First-principles data

Task: estimate the transition-state theory on r2SCAN+rVV10 result for the reaction Si2H6(g) + Cl* → SiH3* + SiH3Cl(g) (exchange with a surface group; the two bonds swap partners) at a surface Ge atom next to Si on Cl-covered Si(001)-2×1 (surface cell area 2.36 nm²) (remark: not checked against measurements).
Answer: log10 of the rate of crossing the barrier in s⁻¹ (from the gas at 1 Torr, per free site, 400 °C) -13.3, log10 of the rate of crossing the barrier in s⁻¹ (from the gas at 1 Torr, per free site, 600 °C) -9.9, log10 of the rate of crossing the barrier in s⁻¹ (from the gas at 1 Torr, per free site, 800 °C) -7.7, log10 of the rate of crossing the barrier in s⁻¹ (from the gas at 1 Torr, per free site, 1000 °C) -6.2 and log10 of the rate constant of crossing the barrier in s⁻¹ (from the adsorbed state, 400 °C) -4.9

Q: What does TASK give for a Ge vacancy near the pseudomorphic Si0.75Ge0.25/Si(001) interface (depth in Si0.75Ge0.25 = 4.9 Å relative to interface 1, first-shell neighbours 1×Ge, 3×Si) (remark: one site in one model; shallow levels aren't counted)?
A: The stable charge with the Fermi level at the VBM of Si0.75Ge0.25 is 0.00 e and the stable charge with the Fermi level at the CBM of Si0.75Ge0.25 is -2 e.

Q: What does HSE06-D3//r2SCAN+rVV10 give for EtOH adsorbed on hydroxylated α-Al2O3(0001), with 15.3 bridging OH per nm² (coverage 0.73 per nm², intact) (remark: not checked against measurements)?
A: The adsorption energy (negative if bound) is -0.78 eV.

Q: What does scalar-relativistic r2SCAN give for an isolated pair of neutral He and In atoms (lowest electronic state found, spin-unrestricted)?
A: The expectation value of S² (0.07 Å apart) is 3.75, the expectation value of S² (0.1 Å apart) is 3.75, the expectation value of S² (0.125 Å apart) is 3.75, the expectation value of S² (0.15 Å apart) is 3.75, the expectation value of S² (0.2 Å apart) is 3.75 and the expectation value of S² (0.25 Å apart) is 3.75.

Q: What does DFT-r2SCAN give for the asymmetric 33.6° grain boundary (-2 -13 5)/(-3 -3 2) (Σ33) in CsCl-type OsAl (remark: not checked against measurements)?
A: The grain boundary energy is 1.61 J/m².

Q: What does HSE06-D3(BJ)//r2SCAN+rVV10 give for the ligand transfer F* + Si(CH3)4 → CH3* + SiF(CH3)3, which hands CH3 to a top Al atom (originally bonded to 4 F and 2 O) on amorphous AlOF (1.39 nm² cell) (remark: not checked against measurements; one site of one small amorphous model; the starting site has a lower form)?
A: The adsorption energy before reaction (negative if bound) is -0.70 eV and the reaction energy (from the separated reactants to the adsorbed products, before desorption) is 0.41 eV.

Task: estimate the PBEsol + Landauer transport result for Si at the Σ3 (111)[1-10] symmetric tilt grain boundary in bcc Mo (substituting for Mo, 2.91 solute atoms per nm²) (remark: the same calculation in r2SCAN missed its lab check on pure metals' clean boundaries).
Answer: specific resistance added to the clean boundary's 0.169 fΩ m², specific resistance 0.938 fΩ m², mean electron reflection probability 54.0 % and Landauer conductance per area 0.5758 ×10¹⁵ S/m²

Q: What does HSE06 on r2SCAN geometries give for an O atom (bonded to 3 In; to 4 In without the defect; 3.57 Å from the defect) at interstitial H (charge -1; as a hydroxyl; nearest metals In at 2.4 Å, In at 2.5 Å, In at 2.6 Å, Ga at 2.9 Å and In at 2.9 Å) in a-InGaO (In:Ga = 3:1) (remark: such values missed their lab check; a learned potential made the glass; it may ionize in a larger cell; metals trap two of the electrons, and in HSE06 such forms are almost never as stable as charge +1)?
A: The quadrupole coupling C_Q of ¹⁷O is 5.52 MHz.